otherwise H-covered Si(110), reaction BCl3(g) → BCl2* + Cl* (dissociative adsorption) at two top atoms that surface each other across a trough (bare Si and bare Si), 1.25 nm² cell | r2SCAN+rVV10 (remark: not checked against measurements) | reaction energy (from the separated reactants to the product) -2.32 eV
surface reaction Al(CH3)2_ads → Al(CH3)_ads + CH3_ads at the Al/Ni-terminated (110) surface of NiAl | r2SCAN+rVV10//rev-vdW-DF2 (remark: this method puts whole depositions too far uphill) | reaction energy (each species adsorbed separately) 0.08 eV
H-transfer step from adsorbed SiHF to the Mo(110) surface, SiHF* → SiF* + H* | RPBE//rev-vdW-DF2 (remark: not checked against measurements) | reaction energy (each species adsorbed separately) -0.43 eV
dissociation of adsorbed COOH into CO2* and H* on Si-terminated Mo3Si(110) | RPBE//rev-vdW-DF2 (remark: not checked against measurements) | reaction energy (each species adsorbed separately) 0.34 eV
dissociation of adsorbed Al(CH3)I into Al(CH3)* and I* on Al-terminated Al3Ta(110) | RPBE//rev-vdW-DF2 (remark: this method puts whole depositions too far uphill) | reaction energy (each species adsorbed separately) 0.24 eV
adsorbed TiHI3 + adsorbed H → adsorbed TiI3 + adsorbed H2 on Al-terminated Al3Ti(110) | optB88-vdW//rev-vdW-DF2 (remark: this method puts whole depositions too far uphill) | reaction energy (each species adsorbed separately) 0.51 eV
the reaction Mo(cyclo[CCHCHCHCHCH])(C6H6)* → Mo(C6H6)* + cyclo[CCHCHCHCHCH]* on Mo/N-terminated β-Mo2N(001) | rev-vdW-DF2 (remark: this method puts whole depositions too far uphill) | reaction energy (each species adsorbed separately) 0.69 eV
reaction chain-C6* → CCCCC* + C* on Si-terminated IrSi(011) (axes b < a < c), chain-C6: a chain of bare carbon atoms | optB88-vdW//rev-vdW-DF2 (remark: not checked against measurements) | reaction energy (each species adsorbed separately) 1.42 eV